Calculated properties

Crystal  Space group  Case  Theory  Remark  Result
SrAg2AlSe4 (001)  I222  7.8 Å thick  DFT-r2SCAN  -  N(E) within ~0.2 eV of EF 0.496 states/eV per atom
Au5Ag4Ge  P4/mmm  -  MS1  -  N(E) within ~0.2 eV of EF 0.310 states/eV per atom
ZrTa2WC4 (100)  I-4m2  8.9 Å thick  DFT-r2SCAN  -  N(E) within ~0.2 eV of EF 0.393 states/eV per atom
Ti2VSi2Ge (010)  Cmmm  10.7 Å thick  DFT-r2SCAN  -  N(E) within ~0.2 eV of EF 0.563 states/eV per atom
Hf4ZnInC2  P-6m2  -  DFT-HSE06  -  N(E) within ~0.2 eV of EF 0.352 states/eV per atom
YScMn2CSi2  Cm  (010) surface, 9.2 Å film  DFT-PBEsol  -  N(E) within ~0.2 eV of EF 0.653 states/eV per atom; spin polarization around the Fermi energy 3.80 %
CaYSeS (11-20)  R3m  5.9 Å thick  HISS  -  N(E) within ~0.2 eV of EF 0.357 states/eV per atom
Nb2Te3 (100)  C2/m  12.4 Å thick  DFT-r2SCAN  doubtful: this method may have relaxed the cell to another structure than the given one  N(E) within ~0.2 eV of EF 0.420 states/eV per atom